* ZnGa<sub>4</sub>GeN<sub>6</sub> in Cm, monoclinic, B<sub>Ga</sub> center (site 1 of 2), 1 in 12: QSGW calculated widest gap near the Fermi level 3.253 eV, calculated gap between filled and empty levels 3.253 eV
* ordered Ca<sub>2</sub>Zn<sub>0.75</sub>Cd<sub>0.25</sub>Si in Pm-3m, cubic: optB88-vdW (remark: doubtful: it includes the strain energy of another functional's geometry) energy of mixing from Ca2ZnSi and Ca2CdSi in the Fm-3m structure 0.265 meV/atom
* Co6AlGe in P4/mmm, neutral Al-on-Ge antisite, 32-atom cell: r²SCAN mean outward shift of the defect site's first shell of neighbours 0.021 Å, largest shift of a host atom 0.034 Å
* silver copper phosphide AgCu<sub>5</sub>P in P4/mmm, tetragonal, v<sub>Cu</sub><sup>0</sup> center (12-fold site), 28-atom cell: HSE06 density of states within about 0.4 eV of the Fermi level 0.266 states/eV per atom
* (110) Pb<sub>3</sub>Sn<sub>3</sub>SeTe<sub>5</sub> surface in P2/m, monoclinic, 7.7 Å film: PBEsol ionization energy 4.80 eV
* Nb2Ge in I4/mcm, Zr substituting for Nb, 1 in 16: r²SCAN+SOC density of states within about 0.4 eV of the Fermi level 0.656 states/eV per atom
* francium zinc iodide FrZnI<sub>3</sub> in Cmc2<sub>1</sub>, orthorhombic, (010)-oriented surface, 7.4 Å film: mBEEF calculated band gap 3.90 eV
* Ag<sub>3</sub>TeSe<sub>3</sub>Br in R3m, rhombohedral, Sb<sub>Se</sub> center, 1 in 12: LAK (remark: doubtful: it includes the strain energy of another functional's geometry) substitution energy 0.95 eV